compound & system & functional & remark & ⁵⁹Co nuclear quadrupole coupling constant [MHz] \\
\hline
3C-SiC & Co at the Si position, 3C polytype, charge 0, spin 1/2, about Cs symmetry, nucleus: Co with 4 C at 1.93 to 1.94 Å, part of the defect and with the most spin & PBEsol on HSE06 geometries & not checked against measurements; another electronic state than HSE06's & -74.2 \\